Simulation summary

With r2SCAN+rVV10, we obtain for the reaction Ga(CH3)3(g) + H* → Ga(CH3)2* + CH4(g) (exchange with a surface group; the molecule's C atom bonds to the surface group's H atom, and the rest of the molecule stays on the surface) at a surface P atom on H-covered InP(001)-2×2 (1 H/dimer, cell area 1.39 nm²) (remark: not checked against measurements) an adsorption energy before reaction (negative if bound) of -0.96 eV, a reaction energy (from the separated reactants to the separated products) of -1.07 eV, a reaction energy (from the separated reactants to the adsorbed products, before desorption) of -1.27 eV and a desorption energy of the gaseous product of 0.20 eV. With HSE06 at r2SCAN's lattice, we obtain for the phosphorus–nitrogen complex (PSi–NO) in α-quartz silica (P3₂21) (charge 0, C1 symmetry, local vibrational mode: the highest of 3, shared by the defect's P and N) (remark: its lab check passed, but had no case like this) a harmonic wavenumber of 1424 cm-1. With HSE06 (relaxed in HSE06), we obtain for an interstitial O2 molecule in amorphous In-Zn oxide (In:Zn = 1:2) (mean over sites beside voids) (remark: a learned potential made the glass; not checked against measurements, and a related check on crystals missed) an effective correlation energy U of 0.40 eV. Calculations on CH₃CH(C)NC(CH₃)NCH(CH)CH₃* → CH₃CH(C)NC(CH₃)N* + CH₃CHCH* on Co(0001) with RPBE//rev-vdW-DF2 (remark: not checked against measurements) yield a reaction energy (each species adsorbed separately) of -0.67 eV. With PBE0-D3(BJ)//ωB97X-D3(BJ), we obtain for gaseous BH2(SiMe3) (name: (trimethylsilyl)borane) (remark: not checked against measurements) a vertical ionization energy of 9.49 eV, an adiabatic ionization energy (the cation is rearranged) of 8.00 eV, a vertical electron affinity of 0.48 eV, an adiabatic electron affinity of 0.76 eV and an anion vertical detachment energy of 0.89 eV. Calculations on the reaction Ru(PhEt)(chd)(g) + 14 HCOOH(g) → Ru(s) + 28 CO(g) + 23 H2(g) (PhEt: ethylbenzene, chd: 1,3-cyclohexadiene) with r2SCAN+rVV10//rev-vdW-DF2 (remark: this method missed its lab check, putting depositions too far uphill) yield an electronic reaction energy of 37.76 eV, a reaction free energy with each gas at 1 bar (200 °C) of 7.75 eV, a reaction free energy with each gas at 1 bar (300 °C) of 2.75 eV and a reaction free energy with each gas at 1 bar (400 °C) of -2.29 eV. Calculations on gaseous Ru(OMe)2⁺ (doublet, cation of: dimethoxoruthenium) with ωB97X-D3(BJ) (remark: a ground state's spin is unsure) yield a Hirshfeld charge on the Ru atom of 0.71 e, a Hirshfeld charge on each methoxo ligand of 0.14 e, a Hirshfeld spin population on the Ru atom of 0.93 and a Hirshfeld spin population on each methoxo ligand of 0.04. With RPBE, we obtain for the bcc Mo Σ9 (221)[11̄0] symmetrical tilt grain boundary containing Ta (solute coverage 1.12 atoms/nm²) (remark: the same calculation in r2SCAN missed its lab check) a segregation energy from its most stable site in bulk Mo (negative if bound) (most stable site) of -0.34 eV. With r2SCAN+rVV10//rev-vdW-DF2, we obtain for CHNH_ads → CNH_ads + H_ads on aluminum-terminated Al₃Ti(110) (remark: the same calculation in rev-vdW-DF2 missed its lab check) an activation barrier from the adsorbed reactant of 1.05 eV. Calculations on an In atom (bonded to 6 O; 3.47 Å from the defect) at an O vacancy (charge +2; the missing O was bonded to 1 In and 3 Zn; nearest metals Zn at 1.8 Å, Zn at 2.4 Å, Zn at 2.5 Å, Zn at 2.9 Å and In at 3.2 Å) in amorphous multicomponent oxide with In, Ga and Zn cations in a mole ratio of 5:1:6 with r²SCAN (remark: not checked against measurements; a learned potential made the glass; without the cell's charged background, about 0.2 eV higher per unit of positive charge; with the core hole its sign may differ) yield an initial-state In 1s binding-energy shift (relative to its element's mean in the defect-free film) of -0.76 eV and an initial-state In 1s binding-energy shift (relative to the same atom without the defect) of -0.41 eV. With DD-PBE0 on HSE06 geometries, we obtain for Cu on Si's site in Si2N2O (Cmc21) (charge -2, spin 1/2, about C1 symmetry) a net spin on all the Cu atoms of 0.80 electrons, a net spin on all the N atoms of 0.14 electrons, a net spin on all the O atoms of 0.05 electrons and a net spin on all the Si atoms of 0.02 electrons. Calculations on a tungsten substitutional on aluminum (WAl) in sapphire (alumina) (most stable geometry for each charge state) with r²SCAN (remark: not checked against measurements) yield a transition level above valence band (+1/0) of 3.57 eV, a pressure coefficient of the transition level's height above the valence band (+1/0) of 5 meV/GPa and a pressure coefficient of the transition level's depth below the conduction band (+1/0) of 45 meV/GPa.